DFT results

With r2SCAN+rVV10, we obtain for the etch step *IrBr2 + *Br → IrBr3(g) (the Ir is an adatom, and takes Br from the terrace) on Ir(111) with 1.0×10¹⁴ Br/cm² on its terrace (lateral cell area of 1.02 nm²) (remark: not checked against measurements) a reaction energy to the adsorbed product in its lowest form found of 0.15 eV.

Calculations on the reaction BC* → B* + C* on Si-terminated tetragonal MoSi2(112) with harmonic transition-state theory on r2SCAN+rVV10//rev-vdW-DF2 (remark: the same calculation in rev-vdW-DF2 missed its lab check on barriers; the surface itself rearranges; an adsorbed atom has sunk below the surface; the saddle has no imaginary mode on a rigid slab) yield a log10 of the reverse rate constant in s⁻¹ at 300 °C, per site at unit coverages of 2.9.

Calculations on hydrogen interstitial (H_i) in amorphous Ga-Zn oxide with Ga:Zn = 1:2 (charge -1, H coordinated by 2 Zn (1.67 Å, 1.76 Å), nearest-neighbour O of H at 2.72 Å) with DFT-r2SCAN (remark: a learned potential made the glass; this method's wavenumbers just missed their lab check) yield a highest harmonic wavenumber of H of 1539 1/cm and a Bader charge of H of -0.45 e.

Calculations on Hf4NiP (hafnium nickel phosphide) [P4/mcc, #124] (at the r2SCAN equilibrium geometry) with PBEsol + Boltzmann transport with a constant mean free path (remark: the same calculation in r2SCAN missed its lab check) yield an apparent carrier density 1/(e·abs(⟨RH⟩)) at 295 K of 4.90 ×10²² cm⁻³ and a Hall mobility at 295 K normalized to a 1 nm mean free path of 0.737 cm²/Vs.